Simulation summary

crystal; space group; system; method; remark; result
amorphous multicomponent oxide with In, Ga and Zn cations in a mole ratio of 1:4:1; -; "O atom (bonded to 3 Ga and 1 Zn; 2.35 Å from the defect) at interstitial H (charge -1; as H on metal; nearest metals In at 1.8 Å, Ga at 2.2 Å, Ga at 2.5 Å, Ga at 2.7 Å and In at 2.8 Å)"; r²SCAN; "not checked against measurements; a learned potential made the glass; usually not the lowest form at this charge; includes a lasting rearrangement of the glass; without the cell's charged background, about 0.2 eV higher per unit of positive charge; with the core hole its sign may differ"; "O 1s binding energy shift without final-state effects, relative to the O average in the defect-free film 0.32 eV; change in the atom's initial-state O 1s binding energy on introducing the defect 0.20 eV"
wurtzite GaN; P63mc; Mn on Ga's site next to Sc on Ga's site, charge +1, spin 3/2, about Cs symmetry, nucleus: Sc with 4 N at 2.04 to 2.12 Å, part of the defect, 3.16 Å from the atom with the most spin; r2SCAN on HSE06 geometries; -; integrated spin magnetization in the atom's Voronoi volume 0.011 electrons
(2×1)-reconstructed Si0.5Ge0.5(100) surface with each dimer atom terminated by one fluorine atom; -; etch step H(g) → H (on the site's neighbour Si), with the surface's Si-Si parted (the first reaction of H• near the Si-Si back bond of (*Ge)(*GeF)(*Si)SiF), near the site: one Si that starts bonded to Si at 2.35, Si at 2.36, Si at 2.37 and Ge at 2.40 Å, 1.22 nm² cell; r2SCAN+rVV10; "not checked against measurements; one random arrangement of the alloy"; reaction energy from separated reactants to product -1.04 eV
Ni(CO)4 adsorbate on the NiSi(111) slab with mixed Ni–Si termination and a pre-existing adlayer of 3.5 CH3 units per nm²; -; simulation cell of 1.16 nm² in the surface plane; optB88-vdW//rev-vdW-DF2; the same calculation in rev-vdW-DF2 missed its lab check on clean surfaces; adsorption energy (negative values indicate binding) -0.53 eV